## antifluorite dicopper telluride
r2SCAN+rVV10 results
magnetic moment per atom: 0.00 μB per atom

## CaYNiF7 [Pmn21]
r2SCAN+U results
volume per atom: 13.0 A^3/atom

## Ni₃Sn₄ [C2/m], (1 1 1̄)-oriented surface, no spin
DFT-r2SCAN results
electron work function: 4.42 eV

## BBe₄P [Pnma], (0 1 1)-oriented surface
DFT-r2SCAN results
ionization energy: 3.67 eV

## Cu₄O₈V₃ [R3]
r2SCAN+U results
volume per atom: 11.3 A^3/atom

## GeO₄Tc [P2₁/c]
a test of r2SCAN's magnetic order (no splitting calculated) results
remark: not an altermagnet
mean altermagnetic spin-splitting energy calculated with the HSE06 hybrid functional: 0.000 eV

## La₆O₁₀ [C2/m]
DFT-r2SCAN results
formation energy ΔEcp relative to the most competing phases: 26 meV per atom

## Pd8Si [I4/mmm]
DFT-r2SCAN results
magnetic moment per atom: 0.00 μB per atom

## CuMnP₂Zn [P2/m]
r2SCAN+rVV10 results
enthalpy of formation: -0.25 eV atom⁻¹

## La₂O₅SrZn [Pbcm]
DFT-r2SCAN results
volume per atom: 14.3 A^3/atom

## BInSe₅Sn [P1̄]
r2SCAN+rVV10 results
calculated electronic band gap: 0.24 eV

## Mn₃MoNbP₅ [Pmn2₁]
r2SCAN+rVV10 results
mass per unit volume: 6.25 g/cm^3
formation energy ΔEcp relative to the most competing phases: 25 meV per atom
cohesive energy Ec: 4.79 eV atom⁻¹
electronic density of states at the Fermi level N(EF): 0.43 per eV per atom

## InMoO3 [Pnma]
r2SCAN+U results
highest magnetic moment on any atom: 1.71 μB
saturation magnetic polarisation Js: 0.00 T
energy by which FM order is favored over the best competing order: -48 meV per magnetic atom

## RhSbSe [P213]
DFT-r2SCAN results
high-frequency dielectric constant ε∞ (r2SCAN): 19.48

## Fe₃LuScV [Cmc2₁]
DFT-r2SCAN results
volume per atom: 16.0 A^3/atom

## RuSi₃ [I4/mmm]
DFT-r2SCAN results
mass per unit volume: 4.67 g/cm^3
formation energy ΔEcp relative to the most competing phases: 338 meV per atom
cohesive energy Ec: 5.16 eV atom⁻¹
electronic density of states at the Fermi level N(EF): 0.32 per eV per atom